DFT results

According to PBEsol+D4, zinc-blende AlAs [F-43m] (-1% biaxial strain in the (111) plane) has a lowest zone-centre optic mode frequency (negative when imaginary) of 364.7 1/cm, a mean clamped-ion dielectric constant of 9.354, an orientationally averaged refractive index in the long-wavelength limit of 3.058 and a n_e − n_o of 0.020. Experiment gives unstrained AlAs (F-43m) an electronic permittivity of 8.16 (300 K). Experiment gives unstrained AlAs (sphalerite, F-43m) a refractive index of 3.2 (at 540 nm).

At the LDA level, tetragonal Cs2PbCl2At2 [No. 139] shows a lowest zone-centre optic mode frequency (negative when imaginary) of 20.65 1/cm.

At the SevenNet-l3i5 (machine-learned potential) level, Hf2TiZr6Ag3 [Cmmm] (+3% biaxial strain in the (001) plane, other dimensions held) shows a lowest zone-centre optic mode frequency (negative when imaginary) of 59.48 1/cm.

According to HSE06, orthorhombic TaSi2 [No. 63] has a lowest zone-centre optic mode frequency (negative when imaginary) of 70.52 1/cm.

According to PBEsol, Mg2Zn3Se5 [R3m] has a lowest zone-centre optic mode frequency (negative when imaginary) of 33.45 1/cm, a mean clamped-ion dielectric constant of 6.272, a direction-averaged lattice contribution to the thermal conductivity at room temperature of 10.46 W/mK, a phonon thermal conductivity κ_ph in the plane normal to c at room temperature of 11.71 W/mK, an average lattice thermal conductivity of the isotopically pure crystal at room temperature of 10.99 W/mK and an orientationally averaged refractive index in the long-wavelength limit of 2.505.

According to SevenNet-0 (machine-learned potential), orthorhombic NbAsS [No. 71] (-3% uniaxial strain along [001]) has a lowest zone-centre optic mode frequency (negative when imaginary) of 73.29 1/cm.

At the PET-MAD-S 1.6 (machine-learned potential) level, monoclinic Cd3Hg3Se2S4 [No. 8] shows a lowest zone-centre optic mode frequency (negative when imaginary) of 24.20 1/cm.

At the r2SCAN level, monoclinic MgBi2S6 [No. 12] shows a lowest zone-centre optic mode frequency (negative when imaginary) of 25.18 1/cm.

At the SevenNet-l3i5 (machine-learned potential) level, rhombohedral Ba3La4O9 [No. 155] shows a lowest zone-centre optic mode frequency (negative when imaginary) of -27.76 1/cm.

At the PBEsol level, Ta2W4Mo [R-3m] (-0.8% uniaxial strain along [0001]) shows a lowest zone-centre optic mode frequency (negative when imaginary) of 134.9 1/cm.

At the SevenNet-l3i5 (machine-learned potential) level, tetragonal FeAu3 [No. 139] shows a lowest zone-centre optic mode frequency (negative when imaginary) of 74.89 1/cm.

According to PBEsol, cubic ScCuIn [No. 216] has a lowest zone-centre optic mode frequency (negative when imaginary) of 163.5 1/cm and an electron mean free path at room temperature of 3.243 nm.

At the PBEsol level, LiAgAl2Se4 [I-4] shows a lowest zone-centre optic mode frequency (negative when imaginary) of 44.19 1/cm, a mean clamped-ion dielectric constant of 6.127, an orientationally averaged refractive index in the long-wavelength limit of 2.475 and a n_e − n_o of -0.016.

At the r2SCAN level, rhombohedral Cd2Be2S3Se [No. 160] (-1% uniaxial strain along [1-100]) shows a lowest zone-centre optic mode frequency (negative when imaginary) of 31.42 1/cm, a mean clamped-ion dielectric constant of 5.467 and an orientationally averaged refractive index in the long-wavelength limit of 2.338.

At the PBEsol level, orthorhombic BAlAs2 [No. 25] (+3% biaxial strain in the (001) plane, other dimensions held) shows a lowest zone-centre optic mode frequency (negative when imaginary) of 74.65 1/cm.

At the SevenNet-l3i5 (machine-learned potential) level, CoBiS [Pmn21] (+1.5% biaxial strain in the (010) plane) shows a lowest zone-centre optic mode frequency (negative when imaginary) of 60.36 1/cm.